DFT results

Task: estimate the HSE06+D3(BJ) result for a 2D sheet of arsenic triiodide (AsI3) (P-31m) (1 layer) (remark: doubtful: the k-points may have missed a band edge, or a crossing of bands).
Answer: calculated VBM–CBM gap 2.97 eV
Experiment gives bulk AsI3 (R-3) a band gap of 2.31 eV (90 K, indirect, optical absorption).

Task: estimate the GGA-PBEsol result for the N_O defect (next to 2 Ge and 1 Sn) in ZrSnGeSiO8 (Pm) (12.5% N).
Answer: total spin moment per cell 1 μB and largest local magnetic moment (spin contribution) 0.625 μB

Task: estimate the GGA-PBE result for Al4PAs2Sb (R3m) (remark: doubtful).
Answer: ε_∞ (isotropic average) 9.989 and n_∞ (orientational average) 3.160

Task: estimate the r²SCAN result for Cs3CdPb2F9 (P-3m1).
Answer: volume 20.9 A^3/atom

Task: estimate the LDA result for the (001) facet of Al4SiO8 (C2/m) (7.4 Å film) (remark: doubtful: it includes the strain energy of another functional's geometry).
Answer: surface energy per unit area 2.29 J/m^2

Q: What does LAK give for the (10-10) facet of wurtzite aluminum arsenide (P6_3mc) (10.4 Å film)?
A: The calculated VBM–CBM gap is 2.12 eV.
In the lab, bulk AlAs (F-43m) shows a band gap of 2.16 eV (approximate).

Q: What does PBE+D3(BJ) give for Zr2TiSnN4Cl4 (Fmm2)?
A: The bulk modulus B_0 is 40 GPa.

Task: estimate the SevenNet-0 (machine-learned potential) result for Fe2CoCu (Pmmm) (remark: doubtful: it relaxed to a cell whose proportions differ from the given one's by over 8%).
Answer: enthalpy of formation 0.09 eV per atom

Task: estimate the GGA-PBE result for the (110) facet of MnSb4 (C2/m) (11.8 Å film).
Answer: electronic density of states near the Fermi level (within about 0.2 eV) 0.539 states/eV per atom, spin polarisation near the Fermi level 0.03 % and largest local magnetic moment (spin contribution) 3.415 μB

Task: estimate the PBEsol+U result for BST50 (BaSrTi2O6) (R3m).
Answer: calculated maximum bandgap in the neighbourhood of the Fermi energy 2.568 eV and calculated gap between the highest occupied and lowest unoccupied levels 2.568 eV
Measurements on Ba0.5Sr0.5TiO3 (alloy, Pm-3m) find an optical gap of 3.96 eV (film).

Task: estimate the GGA-PBE result for the Zn_Ga defect (site 3 of 3) in GaAlAs2 (P3m1) (1 in 9) (remark: doubtful: it includes the strain energy of another functional's geometry).
Answer: substitutional energy 0.77 eV

Task: estimate the GGA-PBE result for Na3LiS6 (Cm) (remark: doubtful: it includes the strain energy of another functional's geometry).
Answer: enthalpy of formation -0.65 eV per atom

Task: estimate the GGA-PBEsol result for the (11-20) surface of B2NP (P3m1) (7.2 Å film).
Answer: electron affinity (EA) 3.99 eV

Q: What does PBE+D3(BJ) give for HfZrBr6Cl2 (P1) (remark: doubtful)?
A: The reciprocal of the direction-averaged inverse hole effective mass is 1.518 m_e.

Q: What does rSCAN give for a (100)-oriented film of indium bismuthide (InBi) (about 12 Å thick, with Sb for the outermost Bi)?
A: The electronic density of states near the Fermi level (within about 0.2 eV) is 0.387 states/eV per atom.

Q: What does r²SCAN give for lithium titanium silicate (Li2TiSiO5) (P4/nmm) (remark: doubtful: it includes the strain energy of another functional's geometry)?
A: The enthalpy of formation is -2.97 eV per atom.